Calculated properties

- RuAl (ruthenium monoaluminide) (space group Pm-3m), free-standing (100) nanofilm (thickness 0.75 nm), 5 atomic layers, both faces Al-terminated, 300 K, current along [010]: PBEsol on rescaled r2SCAN geometries (remark: not checked against measurements) ballistic conductance per width 4.91 G₀/nm, ballistic conductance per cross-sectional area 0.511 ×10¹⁵ S/m², ratio to the bulk's ballistic conductance per area 0.399, ratio to the bulk's conductivity (at the same constant relaxation time) 0.452